Calculations on a shorted capacitor of polar (Pca21) Hf0.5Zr0.5O2 (111) between Pt(111) electrodes (6 cation planes thick, ordered alloy, fcc Pt strained to fit the film, abrupt single-domain model, polarization counted from cubic fluorite, with 1 O added for each outermost cation at its top interface, polarized toward the top interface) with RPBE on r2SCAN+rVV10 geometries (remark: the same calculation in HSE06 missed its lab check; an electrode reconstructed) yield an electron injection barrier at the electrode from which the polarization points away of 2.36 eV, a conduction-band offset from the electrode Fermi level (P toward the interface) of 3.03 eV, a hole injection barrier at the electrode from which the polarization points away of 1.81 eV and a depth of the valence-band maximum below the electrode Fermi level (P toward the interface) of 1.13 eV. Calculations on a shorted capacitor of polar (Pca21) Hf0.5Zr0.5O2 (001) between W(110) electrodes (8 cation planes thick, ordered alloy, bcc W strained to fit the film, abrupt single-domain model, polarization counted from cubic fluorite, with Ti in place of the metal of the electrode's first plane at its top interface, polarized toward the top interface) with spin-polarized r2SCAN+rVV10 on geometries relaxed without spin (remark: the same calculation in HSE06 missed its lab check; a band edge is near the Fermi level in r2SCAN+rVV10, so carriers may spill into the film; electrons in the film probably pin an interface's barrier) yield an electron injection barrier at the electrode from which the polarization points away of 1.37 eV, a conduction-band offset from the electrode Fermi level (P toward the interface) of 0.26 eV, a hole injection barrier at the electrode from which the polarization points away of 3.21 eV and a depth of the valence-band maximum below the electrode Fermi level (P toward the interface) of 4.32 eV.